Simulation summary

bimolecular gas-phase abstraction step SiCl3 + PtCl2(CO)2 → SiCl4 + PtCl(CO)2
functional: CCSD(T)//ωB97X-D3(BJ)
remark: the same calculation in ωB97M-V missed its lab check on transition metals' reaction enthalpies; strong spin-orbit coupling is left out
H(products) − H(reactants) at 298 K: -130.3 kJ mol⁻¹

gas-phase reaction tmeda → 2 CH3N(CH2)CH3, tmeda: tetramethylethylenediamine
functional: r2SCAN+rVV10//PBE0-D3(BJ)
remark: not checked against measurements
298 K enthalpy of reaction: 265.7 kJ mol⁻¹

the gas-phase reaction ZnH(SiMe3) → Zn + SiHMe3
functional: r2SCAN-D4//PBE0-D3(BJ)
remark: not checked against measurements
molar enthalpy of reaction, Δ_rH_m, at 298 K: -4.0 kJ mol⁻¹

the gas-phase silylation NbF5 + SiH2Cl2 → Nb(SiHCl2)F4 + HF
functional: PW6B95-D3(BJ)//ωB97X-D3(BJ)
remark: not checked against measurements
H(products) − H(reactants) at 298 K: 151.5 kJ mol⁻¹

gas-phase ligand-exchange reaction YCl3 + Si2H6 → YHCl2 + SiH3SiH2Cl
functional: PBE0-D3(BJ)//ωB97X-D3(BJ)
remark: not checked against measurements
H(products) − H(reactants) at 298 K: 146.7 kJ mol⁻¹

the gas-phase reaction V(NtBu)(NMe2)3 → V(NtBu)H(NMe2)2 + MeN=CH2
functional: PBE0-D3(BJ)
remark: not checked against measurements
molar enthalpy of reaction, Δ_rH_m, at 298 K: 184.7 kJ mol⁻¹
reaction entropy at 298 K and 1 bar: 187 J/(mol K)

gas-phase reaction SiCl3F → SiCl2F + Cl
functional: optB88-vdW//PBE0-D3(BJ)
298 K enthalpy of reaction: 442.4 kJ mol⁻¹

gas-phase reaction Rh(EtCp)(cod) + H2 → RhH(cod) + EtCpH, cod: 1,5-cyclooctadiene
functional: ωB97M(2)//PBE0-D3(BJ)
remark: not checked against measurements; far from the other functionals
molar enthalpy of reaction, Δ_rH_m, at 298 K: 245.7 kJ mol⁻¹

gas-phase insertion SiH(N(CH3)2)3 + SiH2 → CH3N(CH3)Si(N(CH3)2)(SiH3)N(CH3)CH3
functional: PBE0-D3(BJ)//ωB97X-D3(BJ)
H(products) − H(reactants) at 298 K: -240.9 kJ mol⁻¹

gas-phase reaction CH3C(CH2)NCH2 → CH3CCH2 + CH2N
functional: r2SCAN-D4//PBE0-D3(BJ)
remark: not checked against measurements
298 K enthalpy of reaction: 325.2 kJ mol⁻¹

gas-phase reaction TaH5 + NH3 → TaH4(NH2) + H2
functional: ωB97M(2)//PBE0-D3(BJ)
remark: not checked against measurements
molar enthalpy of reaction, Δ_rH_m, at 298 K: -148.4 kJ mol⁻¹

gas-phase reaction Si2H6 → SiH3SiH2 + H
functional: PBE0-D3(BJ)
remark: not checked against measurements
298 K enthalpy of reaction: 353.7 kJ mol⁻¹
reaction entropy at 298 K and 1 bar: 133 J/(mol K)